DFT results

Task: estimate the DFT-r2SCAN result for an O atom (bonded to 3 Ga at 1.83 to 2.00 Å) in amorphous Ga-Zn-O with Ga:Zn = 5:1 (pristine, quenched model 4) (remark: such values missed their lab check; a learned potential made the glass; the sign means little, as η is near 1).
Answer: ¹⁷O C_Q 4.33 MHz and EFG asymmetry parameter η 0.95

Q: What does HSE06 on r²SCAN geometries give for an O atom (bonded to 3 Ga; 2.67 Å from the defect) at an O vacancy holding one H (charge -1; as H on metal; the missing O was bonded to 1 In and 2 Ga; nearest metals Ga at 1.4 Å, Ga at 1.6 Å, In at 2.4 Å, Ga at 2.9 Å and Ga at 3.4 Å) in amorphous In-Ga-O with In:Ga = 1:5 (remark: such values missed their lab check; a learned potential made the glass; metals trap two of the electrons, and in HSE06 such forms are almost never as stable as charge +1)?
A: The ¹⁷O C_Q is 5.81 MHz.

Q: What does LAK on r²SCAN geometries give for an O atom (bonded to 1 In and 2 Ga; 3.14 Å from the defect) at an O vacancy (charge 0; the missing O was bonded to 1 In and 2 Ga; nearest metals Ga at 1.1 Å, Ga at 1.7 Å, In at 2.6 Å, In at 3.0 Å and Zn at 3.3 Å) in amorphous oxide with a metal composition of In:Ga:Zn = 2:1:1 (remark: such values missed their lab check; a learned potential made the glass)?
A: The ¹⁷O C_Q is -3.65 MHz.

Task: estimate the HSE06 on r²SCAN geometries result for an O atom (bonded to 3 In and 1 Ga at 1.93 to 2.44 Å) in amorphous In-Ga-O with In:Ga = 2:1 (pristine, quenched model 6) (remark: such values missed their lab check; a learned potential made the glass).
Answer: ¹⁷O C_Q 2.21 MHz

Q: What does DFT-r2SCAN give for an O atom (bonded to 2 Ga and 1 Zn at 1.80 to 2.37 Å) in amorphous In-Ga-Zn oxide (In:Ga:Zn = 2:3:1) (defect-free, quenched sample 3) (remark: such values missed their lab check; a learned potential made the glass; the sign means little, as η is near 1)?
A: The ¹⁷O C_Q is -3.56 MHz and the EFG asymmetry parameter η is 0.91.

Q: What does LAK on r²SCAN geometries give for an O atom (bonded to 2 In and 2 Zn; 2.90 Å from the defect) at interstitial H (charge +1; as a hydroxyl; nearest metals In at 2.7 Å, In at 2.8 Å, Zn at 2.8 Å, In at 2.9 Å and In at 3.1 Å) in amorphous In-Zn-O with In:Zn = 2:1 (remark: such values missed their lab check; a learned potential made the glass)?
A: The ¹⁷O C_Q is 2.18 MHz.

Q: What does DFT-r2SCAN give for an O atom (bonded to 1 In, 2 Ga and 1 Zn; 2.82 Å from the defect) at interstitial H (charge -1; as H on metal; nearest metals In at 1.9 Å, In at 2.1 Å, Ga at 2.8 Å, In at 3.0 Å and Ga at 3.0 Å) in amorphous oxide with a metal composition of In:Ga:Zn = 1:4:1 (remark: such values missed their lab check; a learned potential made the glass; usually not the lowest form at this charge; the sign means little, as η is near 1)?
A: The ¹⁷O C_Q is -3.16 MHz and the EFG asymmetry parameter η is 0.93.

Task: estimate the DFT-r2SCAN result for an O atom (bonded to 4 Zn; 2.49 Å from the defect) at an O vacancy (charge +2; the missing O was bonded to 1 In and 3 Zn; nearest metals Zn at 2.2 Å, In at 2.3 Å, Zn at 2.3 Å, Zn at 2.5 Å and Zn at 3.3 Å) in amorphous In-Zn-O with In:Zn = 1:5 (remark: such values missed their lab check; a learned potential made the glass).
Answer: ¹⁷O C_Q 1.44 MHz and EFG asymmetry parameter η 0.58

Task: estimate the DFT-r2SCAN result for an O atom (bonded to 2 In and 2 Zn at 1.95 to 2.25 Å) in amorphous In-Ga-Zn oxide (In:Ga:Zn = 2:1:3) (defect-free, quenched sample 4) (remark: such values missed their lab check; a learned potential made the glass).
Answer: ¹⁷O C_Q 1.56 MHz and EFG asymmetry parameter η 0.27

Task: estimate the HSE06 on r²SCAN geometries result for an O atom (bonded to 1 In, 1 Ga and 1 Zn; 2.58 Å from the defect) at an O vacancy holding one H (charge -1; as H on metal; the missing O was bonded to 1 In and 3 Zn; nearest metals Zn at 1.7 Å, Zn at 1.9 Å, In at 2.0 Å, Zn at 2.1 Å and Zn at 3.3 Å) in amorphous In-Ga-Zn oxide (In:Ga:Zn = 3:1:2) (remark: such values missed their lab check; a learned potential made the glass; it may ionize in a larger cell; metals trap two of the electrons, and in HSE06 such forms are almost never as stable as charge +1).
Answer: ¹⁷O C_Q 4.26 MHz

Q: What does DFT-r2SCAN give for an O atom (bonded to 2 In, 1 Ga and 1 Zn; 3.18 Å from the defect) at an O vacancy holding two H (charge +2; as one H on metal and a hydroxyl; the missing O was bonded to 1 In and 2 Ga; nearest metals Ga at 1.9 Å, Ga at 2.2 Å, In at 2.8 Å, In at 3.4 Å and In at 3.5 Å) in amorphous In-Ga-Zn oxide (In:Ga:Zn = 3:1:1) (remark: such values missed their lab check; a learned potential made the glass)?
A: The ¹⁷O C_Q is 3.29 MHz and the EFG asymmetry parameter η is 0.62.

Task: estimate the DFT-r2SCAN result for an O atom (bonded to 3 In; to 3 In and 1 Zn without the defect; 2.76 Å from the defect) at an O vacancy holding two H (charge 0; as two H on metals; the missing O was bonded to 1 In, 1 Ga and 2 Zn; nearest metals Ga at 1.6 Å, Zn at 1.9 Å, In at 2.5 Å, Zn at 2.7 Å and Zn at 3.4 Å) in amorphous In-Ga-Zn oxide (In:Ga:Zn = 4:2:3) (remark: such values missed their lab check; a learned potential made the glass).
Answer: ¹⁷O C_Q 4.40 MHz and EFG asymmetry parameter η 0.59

Task: estimate the DFT-r2SCAN result for an O atom (bonded to 3 In; 3.39 Å from the defect) at an O vacancy (charge +2; the missing O was bonded to 1 In and 2 Zn; nearest metals Zn at 2.0 Å, Zn at 2.1 Å, In at 2.3 Å, Zn at 3.2 Å and In at 3.6 Å) in amorphous In-Zn-O with In:Zn = 5:1 (remark: such values missed their lab check; a learned potential made the glass).
Answer: ¹⁷O C_Q 4.60 MHz and EFG asymmetry parameter η 0.35

Task: estimate the HSE06 on r²SCAN geometries result for an O atom (bonded to 3 Ga; 2.86 Å from the defect) (the lower in coupling of 2 such) at interstitial H (charge +1; as a hydroxyl; nearest metals Ga at 2.5 Å, Ga at 2.5 Å, Ga at 2.8 Å, Ga at 2.9 Å and Ga at 3.2 Å) in glassy Ga2O3 (remark: such values missed their lab check; a learned potential made the glass; includes a lasting rearrangement of the glass).
Answer: ¹⁷O C_Q 5.37 MHz

Task: estimate the DFT-r2SCAN result for an O atom (bonded to 3 In and 1 Zn; 2.75 Å from the defect) at an O vacancy holding one H (charge +1; as H on metal; the missing O was bonded to 1 In and 3 Zn; nearest metals Zn at 1.8 Å, Zn at 2.0 Å, In at 2.4 Å, Zn at 2.5 Å and Zn at 3.0 Å) in amorphous In-Zn-O with In:Zn = 1:3 (remark: such values missed their lab check; a learned potential made the glass).
Answer: ¹⁷O C_Q -2.59 MHz and EFG asymmetry parameter η 0.84

Task: estimate the LAK on r²SCAN geometries result for an O atom (bonded to 2 In and 2 Zn; 3.29 Å from the defect) at an O vacancy with one H 2.6 Å away (charge -1; as H on metal; the missing O was bonded to 2 In and 1 Zn; the metals nearest to the vacant site are Zn at 1.7 Å, In at 1.7 Å, In at 1.9 Å, In at 3.2 Å and Zn at 3.7 Å) in amorphous In-Zn-O with In:Zn = 1:2 (remark: such values missed their lab check; a learned potential made the glass; metals trap two of the electrons, and in HSE06 such forms are almost never as stable as charge +1).
Answer: ¹⁷O C_Q 1.14 MHz